DFT results

compound & space group & system & theory & ΔE_rxn for hydrolytic decomposition yielding HF [eV per H₂O] \\
\hline
Pb2HgF6 & No. 71 & anion: F & r2SCAN & 0.01 \\
CdTa(BF4)F6 & No. 14 & anion: F & r2SCAN & 0.16 \\